Computed values

Compound	Space group	Case	Functional	Remark	E_form [eV]
GaAl7N8	Cm, monoclinic	neutral v_N defect (site 2 of 8), pure-element reservoirs, 32-atom supercell	MACE-MPA-0 (machine-learned potential)	-	4.0
ZrPtSi	Pnma, orthorhombic	neutral v_Pt defect, pure-element reservoirs, 24-atom supercell	GGA-PBE	-	3.0
Al2Cu	Cmcm	neutral Cu vacancy, 36-atom cell, Al-rich	GGA-PBEsol	-	0.7
Sc4AlN5	C2/m	neutral Sc vacancy (site 1 of 2), 30-atom cell, from the pure elements	GGA-PBEsol	doubtful: it includes the strain energy of another functional's geometry	9.4
tungsten(VI) sulfide (WS3)	Imma, orthorhombic	neutral Li_i defect, supercell of 32 atoms, under sulfur-rich conditions	PET-OMat-S (machine-learned potential)	-	-1.9
BaCaGa4O8	Imm2	neutral Ga vacancy, 28-atom cell, from the pure elements	LDA	doubtful: it includes the strain energy of another functional's geometry	10.2
Sn3GeO8	Immm, orthorhombic	neutral v_Sn defect (site 2 of 2), pure-element reservoirs, 24-atom supercell	PBE+D3	-	11.0
LaMnSi	P4/nmm, tetragonal	neutral v_Si defect, pure-element reservoirs, 24-atom supercell	MACE-MPA-0 (machine-learned potential)	-	3.0
LaAlRu	Imma	neutral Ru vacancy, under +2.25% of biaxial strain in the (001) plane (on the ordered crystal's own axes), 24-atom cell, from the pure elements	GGA-PBE	-	1.0
TaNbO5	P21/m, monoclinic	neutral v_O defect (site 3 of 4), pure-element reservoirs, 28-atom supercell	SevenNet-l3i5 (machine-learned potential)	-	5.7
In2Al4NP5	P1, triclinic	neutral v_Al defect (site 3 of 4), pure-element reservoirs, 24-atom supercell	PET-OMat-S (machine-learned potential)	-	2.7
Ti3O	P-31c	neutral Ti vacancy, 48-atom cell, Ti-rich	PET-OMAD-S+D3(BJ) (machine-learned potential)	-	3.1
CuAl7	C2/m, monoclinic	neutral Cu_Al defect (site 3 of 4), supercell of 32 atoms, under copper-rich conditions	PET-OMat-S (machine-learned potential)	-	-0.2
InCuGa2O4	P-6m2	neutral O vacancy (next to 3 Ga and 1 In), 32-atom cell, from the pure elements	GGA-PBE	doubtful: it includes the strain energy of another functional's geometry	4.1
HfZrO4	P-4m2	neutral Hf vacancy, 24-atom cell, from the pure elements	GGA-PBEsol	-	16.6
B2 MgAu	Pm-3m	neutral Mg vacancy, 32-atom cell, Mg-rich	PET-MAD-S 1.6 (machine-learned potential)	-	1.7
HfTi2NbN4	Pmm2, orthorhombic	neutral v_Nb defect, pure-element reservoirs, 32-atom supercell	GGA-PBE	doubtful	1.1
Ga3AlO6	R3, rhombohedral	neutral Ga_Al defect, pure-element reservoirs, 40-atom supercell	LDA	doubtful: it includes the strain energy of another functional's geometry	3.0
LaBC	I4mm, tetragonal	neutral v_C defect, pure-element reservoirs, 24-atom supercell	GGA-PBEsol	-	0.3
Li2MgPb	Fm-3m, cubic	neutral v_Mg defect, pure-element reservoirs, 32-atom supercell	r²SCAN	doubtful	0.0
Ge5Si11	Pm, monoclinic	neutral Si_Ge defect (site 2 of 5), supercell of 32 atoms, under germanium-rich conditions	PET-OMAD-S (machine-learned potential)	-	0.0
Sr4Bi3	I-43d, cubic	neutral v_Bi defect, supercell of 28 atoms, under bismuth-rich conditions	PET-OMat-S (machine-learned potential)	-	0.6
Ta5NbN6	P-6, hexagonal	neutral v_Ta defect (site 3 of 4), pure-element reservoirs, 36-atom supercell	GGA-PBE	doubtful: it includes the strain energy of another functional's geometry	3.5
double perovskite Sr2AlTaO6	Fm-3m	neutral Li interstitial, 40-atom cell, from the pure elements	GGA-PBE	doubtful: it includes the strain energy of another functional's geometry	2.9
cobalt distannide (CoSn2)	I4/mcm, tetragonal	neutral v_Co defect, supercell of 24 atoms, under tin-rich conditions	GGA-PBEsol	-	0.2
VTaNbC3	P3m1	neutral C interstitial, 24-atom cell, from the pure elements	optB88-vdW	doubtful: it includes the strain energy of another functional's geometry	3.8
Cd2SSe	P3m1, trigonal	neutral Cu_i defect, pure-element reservoirs, 36-atom supercell	GGA-PBEsol	-	1.7
Nb2VSi6	C222	neutral Nb vacancy, 36-atom cell, from the pure elements	GGA-PBEsol	-	3.8
Ge7Si3	R3m, rhombohedral	neutral v_Ge defect (site 7 of 7), supercell of 30 atoms, under silicon-rich conditions	GGA-PBE	doubtful	2.3
InGaSeTe	-	neutral In vacancy in a sheet, 36-atom cell, from the pure elements	GGA-PBE	-	2.4
Ag2InGaSe4	I-4	neutral Ga vacancy, 32-atom cell, from the pure elements	PBE+D3	doubtful: it includes the strain energy of another functional's geometry	3.0
WRuSi	P31m	neutral Si vacancy (9-fold site), 27-atom cell, from the pure elements	r²SCAN	-	2.9